PW6B95-D3(BJ)//ωB97X-D3(BJ) gives the gas-phase reaction Ru(tmm)(CO)2 + Si(OH)3(Si(OH)3) → Ru(Si(OH)3)2(tmm)(CO)2 (second reactant: a molecular model of an oxygen vacancy, which is an Si-Si bond; surface modeled: silica; tmm: trimethylenemethane) (remark: not checked against measurements) a reaction enthalpy at 298 K of -166.7 kJ/mol.
transition-state theory on HSE06-D3(BJ)//r2SCAN+rVV10 gives tricarbonyl(cycloheptatriene)molybdenum adsorbed on a full inhibitor layer of (dimethylamino)trimethylsilane (bound by SiMe3(NMe2) + H* → SiC3H9* + C2H7N; 2.8 per nm²) on a-SiO2 with a surface OH coverage of 4.1 per nm² (1.45 nm² supercell) (remark: not checked against measurements; one patch of a glass that a learned potential made; the slab has a lower form; with estimated vibrations) a log10 of the rate constant of molecular desorption in s⁻¹ (150 °C) of 11.4 and a log10 of the rate constant of molecular desorption in s⁻¹ (250 °C) of 12.7.
r2SCAN+rVV10 predicts that a single Cu adatom at a close-packed step, with Al in every second site of its edge, of Cu(100) (remark: this method missed its lab check on barriers; the added element's arrangement is assumed) has a hopping barrier on the upper terrace of 0.628 eV, a hopping barrier along the step's foot of 0.342 eV, a barrier for descending the step by a hop, from its upper edge of 0.752 eV, a Ehrlich-Schwoebel barrier by a hop (descent saddle less terrace saddle) of 0.113 eV, a barrier for descending the step by exchange, from its upper edge of 0.567 eV and a Ehrlich-Schwoebel barrier by exchange (descent saddle less terrace saddle) of -0.071 eV.
HISS predicts that the tantalum interstitial in diamond cubic Si (M_tot = 2 μ_B at q = +1, M_tot = 1 μ_B at q = 0) (remark: the spin is unsure; such barriers missed their lab check, and real ones can be far lower) has a Marcus capture barrier (electron capture at charge +1) of 0.55 eV and a Marcus capture barrier (hole capture at charge 0) of 1.73 eV.
r2SCAN predicts that an added Mo atom in a-SiCN:H (H content 39 at.%) (charge q = 0, average of all cells) (remark: the glass is a bond-switching model) has a Bader charge of Mo (at the start of migration) of 0.90 e, a net spin moment (at the start of migration) of 1 μB, a distance from Mo to its nearest atom (at the start of migration) of 1.80 Å and a strain energy of the glass (at the start of migration) of 6.26 eV.
RPBE + transition-state theory with r2SCAN vibrations predicts that HfSi2 (space group Cmcm) (Si-rich by 0.2 at.%) (remark: the same calculation in r2SCAN missed its lab check on diffusion in compounds; a lower path may exist) has a Arrhenius activation energy at 300 °C of the net-transport (not tracer) diffusivity of Si (along b) of 2.49 eV, a log10 of the net-transport (not tracer) diffusivity of Si in cm²/s at 100 °C (along b) of -33.9, a log10 of the net-transport (not tracer) diffusivity of Si in cm²/s at 300 °C (along b) of -22.2 and a log10 of the net-transport (not tracer) diffusivity of Si in cm²/s at 400 °C (along b) of -19.0.
vdW-DF2 gives SiH(NMe2)3 adsorbed on bare Ir(111) (coverage 0.98 per nm², reacted: split into SiC6H18N3 (on Ir) and H (on Ir), 1 Si-H bond opened) (remark: the same calculation in r2SCAN+rVV10 missed its lab check; other products may be lower) a reactive adsorption energy from the gas (negative if exothermic) of -1.62 eV.
ωB97M-V//r2SCAN+rVV10 predicts that HNMe2 adsorbed on bare Cu2O(111) (adsorbed without dissociation, 0.81/nm²) has an adsorption energy (negative if bound) of -2.02 eV.
r2SCAN predicts that interstitial O in non-crystalline In-Ga oxide of metal ratio In:Ga = 1:5 (at a site where it relaxes in charge state 0 to a peroxide ion, with O–Ga bonds of 1.91 and 2.07 Å on one O and 1.98 and 2.29 Å on the other) (remark: a learned potential made the glass; not checked against measurements, and a related check on crystals missed; the RPA puts such levels lower in energy; one site in one model) has a transition level below conduction band (0/-2) of 0.94 eV.
HSE06 predicts that La-doped polar orthorhombic (Pca2_1) HfO2 with La on 6.25% of cation sites, compensating vacancies on 1.56% and uncompensated vacancies on 3.12% of the O sites (fully relaxed Hf30La2O61 supercell, one special quasi-random structure) (remark: not checked against measurements) has a Hill bulk modulus of 196 GPa and a Hill shear modulus of 102 GPa.
PBEsol predicts that diffusion of the Ni vacancy along the coincidence interface of Si-terminated NiSi2(111) with Si-terminated 3C-SiC(111) (matched at 9:13 surface cells, rotated by 13.9°, SiC strained by 2.9% and 2.9%) (remark: the same calculation in r2SCAN missed its lab check; an idealized interface) has a segregation energy from the same defect in bulk NiSi2 (negative if bound) of -0.50 eV.
DD-PBE0 gives interstitial O2 in amorphous Ga-Zn-O (Ga:Zn = 2:1) (cavity-adjacent position occupied in the 0 charge state by spin-triplet O2, both O atoms uncoordinated by metal, εF at the CBM, chemical potential taken from O2 gas) (remark: a learned potential made the glass; not checked against measurements, and a related check on crystals missed; without dispersion; one site in one model) a formation energy (charge 0) of 0.19 eV, a formation energy (charge -1) of -1.20 eV and a formation energy (charge -2) of -2.16 eV.
r2SCAN-D4//ωB97X-D3(BJ) gives the In(CH2)(CH3)2 + H2O abstraction channel of the gas-phase In(CH3)3 + OH reaction (remark: the same calculation in ωB97M-V missed its lab check on activation energies; the saddle lies below the separated products) an activation enthalpy at 298 K (from separated reactants, doublet path) of -82.3 kJ/mol.
ωB97M-V/SMD//B3LYP-D4 predicts that the second intermediate in the aqueous cleavage of the Si-O bond of SiF3-OSiH3 (a cluster model of SiO2) by F⁻ with NH4⁺ (3 further explicit waters, etchant at 1 mol/L, its parts already together, associative path; at this point: adduct) has a Si-O Wiberg bond order (bond to the leaving group) of 0.55, an intrinsic atomic orbital charge on the central Si of 1.97 e and an intrinsic atomic orbital charge on the leaving O of -1.02 e.
LAK on r2SCAN geometries gives a Zn atom (neighbours O at 1.80, 1.87 and 2.01 Å; nearest metal In at 2.81 Å; 2.45 Å from the defect) at an O vacancy (charge +2; the missing O was bonded to 3 In and 1 Zn; nearest metals In at 2.1 Å, In at 2.2 Å, Zn at 2.4 Å, In at 2.8 Å and Zn at 3.5 Å) in amorphous mixed oxide of indium, gallium and zinc in the atomic proportions 1:1:2 (remark: such values missed their lab check; a learned potential made the glass; includes a lasting rearrangement of the glass) a quadrupole coupling C_Q of ⁶⁷Zn of 50.1 MHz and a field-gradient asymmetry η of 0.73.
optB88-vdW//rev-vdW-DF2 predicts that PhEt adsorbed on Ru(10-11) (PhEt: ethylbenzene) (remark: the same calculation in rev-vdW-DF2 missed its lab check on binding energies) has a harmonic free energy of adsorption at 10 Pa (200 °C) of -1.20 eV, a harmonic free energy of adsorption at 10 Pa (300 °C) of -0.89 eV and a harmonic free energy of adsorption at 10 Pa (400 °C) of -0.60 eV.
PBEsol ΔSCF on r2SCAN+rVV10 geometries predicts that a C atom (bonded to 3 H and C; C-C 1.53 Å; one of 2 alike) of gaseous (di-sec-butylamino)silane (SiH3(NsBu2)) (free molecule) has a core-level C 1s binding energy (from the vacuum level, calibrated to one measured line) of 290.14 eV and a core-level C 1s binding-energy shift (relative to C bonded to 4 H in gaseous CH4) of -0.70 eV.
DD-PBE0 gives F_O in amorphous In-Ga-Zn-O (In:Ga:Zn = 1:3:6) (O site, first-shell Zn at 1.93, 1.98, 2.00 and 2.11 Å in the undefected cell) (remark: a learned potential made the glass; not checked against measurements; one site in one model) a reaction energy of filling the O vacancy (negative if favourable) (from ½F2, charge 0 when empty and +1 when filled, Fermi level at the conduction band minimum) of -3.87 eV and a reaction energy of filling the O vacancy (negative if favourable) (from ½F2, charge +2 when empty and +1 when filled, Fermi level at the conduction band minimum) of -5.89 eV.
rev-vdW-DF2 gives the breakup of surface-bound HCOOH into adsorbed HCO and OH fragments on the (111) face of rhodium already carrying 6.0 CO per square nanometer (surface cell area 1.01 nm²) (remark: not checked against measurements) a reaction energy (each species adsorbed separately) of 0.16 eV.
binary-encounter-Bethe (BEB) theory on Hartree-Fock orbitals with an ωB97M-V threshold gives gaseous LuBr3 (name: lutetium tribromide) (remark: not checked against measurements; Hartree-Fock's electronic state may differ from DFT's) a total electron-impact ionization cross section at 12 eV of 0.319 Å², a total electron-impact ionization cross section at 15 eV of 3.10 Å², a total electron-impact ionization cross section at 20 eV of 7.14 Å², a total electron-impact ionization cross section at 30 eV of 11.6 Å², a total electron-impact ionization cross section at 50 eV of 14.7 Å² and a total electron-impact ionization cross section at 70 eV of 15.0 Å².
rev-vdW-DF2 predicts that AlHF on Al/Ir-terminated IrAl(110) (remark: a bond is so stretched that an adsorbate may be little more than its pieces) has a shortest bond from adsorbate Al to surface Ir of 2.38 Å, a shortest bond from adsorbate Al to surface Al of 2.92 Å, a shortest bond from adsorbate H to surface Ir of 1.64 Å and a Al-F bond length within the adsorbate of 1.66 Å.
r2SCAN+rVV10 predicts that AlMe2Cl adsorbed on a free sheet of graphene (adsorbed without dissociation, 0.77/nm²) has a shortest nonbonded distance from adsorbate Al to surface C of 3.16 Å.
r2SCAN+rVV10 predicts that antipolar o-Hf0.5Zr0.5O2 (Pbca) with 6.25% Al cation substitution compensated by 1.56% vacancies on the O sublattice (εxx = εyy = -2% referred to the polar phase's (111) plane, this phase's own lowest-energy orientation, one SQS realization, Hf15Zr15Al2O63) has a volume per cation site of 32.21 Å³ and a mean in-plane stress (positive if tensile) of -7.9 GPa.
r2SCAN gives a freestanding 1.37-nm-thick (111)-oriented thin film of Mo (space group Im-3m) (15-layer slab at 300 K, current in the [10-1] direction) (remark: not checked against measurements) a ballistic conductance per width (Fermi level shifted by -0.2 eV) of 10.8 G₀/nm, a ballistic conductance per width (Fermi level shifted by -0.1 eV) of 8.67 G₀/nm, a ballistic conductance per width (Fermi level shifted by +0.1 eV) of 7.61 G₀/nm and a ballistic conductance per width (Fermi level shifted by +0.2 eV) of 6.96 G₀/nm.
transition-state theory on PBE0-D3(BJ) gives the gas-phase reaction Zn(NMe2)2 + H2S → Zn(NMe2)(SH) + HNMe2 (remark: not checked against measurements; the reactants first form a complex; the barrier from the reactants' complex may be much higher) a log10 of the rate per molecule in s⁻¹ under 100 Pa of the co-reactant (200 °C) of 5.2, a log10 of the rate per molecule in s⁻¹ under 100 Pa of the co-reactant (300 °C) of 4.8 and a log10 of the rate per molecule in s⁻¹ under 100 Pa of the co-reactant (400 °C) of 4.5.
B2GP-PLYP-D3(BJ)//ωB97X-D3(BJ) predicts that the gas-phase dissociative ionization e⁻ + Rh(acac)(C2H4) → Rh(acac)⁺ + C2H4 + 2 e⁻ (acac: acetylacetonato) (remark: not checked against measurements) has a thermochemical threshold energy at 0 K of 8.97 eV.
r2SCAN predicts that one H sitting in an O vacancy of amorphous In-Zn oxide having In:Zn = 1:2 (0 charge state, H–Zn and H–In bond lengths 1.65 and 1.85 Å, shortest H···O distance 2.57 Å) (remark: a learned potential made the glass) has a Bader charge of H of -0.42 e.
RPBE//rev-vdW-DF2 gives CH3CHNHCH3 adsorbed on Ni-terminated δ-Ni2Si(100) (axes b < a < c) (remark: the same calculation in rev-vdW-DF2 missed its lab check) a formation energy (against CH4(g), NH3(g) and H2(g)) of 3.10 eV.
RPBE ΔSCF on r2SCAN+rVV10 geometries predicts that a Ta atom (in C8H24N4Ta; bonded to 4 N, and to 2 Ru and 2 Al of the surface) of reacted Ta(NMe2)5 (split into C8H24N4Ta (on Al and Ru), C2H5N (on Al and Ru) and H (on Ru)) on clean (110) surface of RuAl (adsorbate coverage of 1.00 per nm²) (remark: its lab check passed, but had no case like this; its calibration, in a metal, may not carry over; other products may be lower; less sure for a transition metal in a compound) has a core-level Ta 4f7/2 binding energy (from the Fermi level, calibrated to one measured line) of 23.73 eV.
r2SCAN gives a lanthanum-for-germanium substitution in zinc-blende GeSi (space group F-43m) (ordered supercell, defect charge -1, La displaced from the lattice site, akin to a vacancy–interstitial complex) a distance from La to Si (the 2 nearest Si among the neighbors of La and of its starting site) of 2.85 Å, a distance from La to Si (the 3rd nearest Si among the neighbors of La and of its starting site) of 3.02 Å, a distance from La to Si (the 4th nearest Si among the neighbors of La and of its starting site) of 3.04 Å and a distance from La to Ge (the nearest Ge among the neighbors of La and of its starting site) of 3.07 Å.
r2SCAN predicts that O substituting for Si in an off-center position in RhSi (space group P213) (remark: not checked against measurements) has a formation energy relative to that of O's most stable site (extreme Rh-rich limit, where a native defect costs no energy) of 0.00 eV, a formation energy relative to that of O's most stable site (extreme Si-rich limit, where a native defect costs no energy) of 2.72 eV and a formation energy relative to that of O's most stable site (chemical potentials midway between their two extremes) of 0.53 eV.
PBE0-D3(BJ)//ωB97X-D3(BJ) gives electron ionization of gaseous BH2(PH3) with neutral loss of BH2 to leave PH3⁺ and 2 free electrons (remark: not checked against measurements) a thermochemical threshold energy at 0 K of 11.43 eV.